We ran r2SCAN meta-GGA on a Zn atom (bonded to 5 O; 2.56 Å from the defect) at interstitial H (charge +1; as a hydroxyl; nearest metals Zn at 2.2 Å, Zn at 2.4 Å, Zn at 2.5 Å, Zn at 2.6 Å and Zn at 3.0 Å) in a-In-Zn-O (cation ratio In:Zn = 1:5) (remark: such values missed their lab check; a learned potential made the glass; includes a lasting rearrangement of the glass) and found that its ⁶⁷Zn NMR quadrupolar coupling parameter C_Q is 9.1 MHz and its η_Q is 0.78.
We ran LAK on r2SCAN geometries on a Zn atom (bonded to 5 O; 3.72 Å from the defect) at an O vacancy holding two H (charge +2; as one H on metal and a hydroxyl; the missing O was bonded to 1 Ga and 3 Zn; nearest metals Ga at 1.7 Å, Zn at 2.3 Å, Zn at 2.8 Å, Zn at 3.0 Å and Zn at 3.4 Å) in amorphous Ga-Zn oxide (Ga:Zn = 1:2) (remark: such values missed their lab check; a learned potential made the glass) and found that its ⁶⁷Zn NMR quadrupolar coupling parameter C_Q is -13.5 MHz.
We ran r2SCAN meta-GGA on a Zn atom (bonded to 4 O; to 3 O without the defect; 3.91 Å from the defect) at an O vacancy holding two H (charge 0; as two H on metals; the missing O was bonded to 1 Ga and 3 Zn; nearest metals Zn at 1.6 Å, Ga at 2.0 Å, Zn at 2.2 Å, Zn at 2.3 Å and Ga at 3.3 Å) in amorphous Ga-Zn oxide (Ga:Zn = 1:5) (remark: such values missed their lab check; a learned potential made the glass) and found that its ⁶⁷Zn NMR quadrupolar coupling parameter C_Q is -38.5 MHz and its η_Q is 0.48.
When a Zn atom (bonded to 5 O; to 4 O without the defect; 3.16 Å from the defect) at interstitial H (charge -1; as a hydroxyl; nearest metals Zn at 2.5 Å, In at 2.8 Å, Zn at 2.9 Å, Zn at 3.1 Å and In at 3.1 Å) in a-In-Zn-O (cation ratio In:Zn = 1:2) is calculated with r2SCAN meta-GGA (remark: such values missed their lab check; a learned potential made the glass; it may ionize in a larger cell; metals trap two of the electrons, and in HSE06 such forms are almost never as stable as charge +1), the ⁶⁷Zn NMR quadrupolar coupling parameter C_Q is -29.5 MHz and the η_Q is 0.55.